| formula | system | method | remark | adsorption energy of the intact molecule, negative when bound [eV] |
|---|---|---|---|---|
| amorphous SiO2 surface with an OH density of 4.1 nm⁻² | (cyclopentadienyl)trimethoxohafnium adsorbed on a full inhibitor layer of bis(dimethylamino)dimethylsilane (bound by SiMe2(NMe2)2 + H* → SiC4H12N* + C2H7N; 2.1 per nm²), less one molecule per cell,, lateral cell area: 1.45 nm² | optB88-vdW//r2SCAN+rVV10 | not checked against measurements; one patch of a glass that a learned potential made; the reference layer relaxed to a lower form; the slab has a lower form | -1.15 |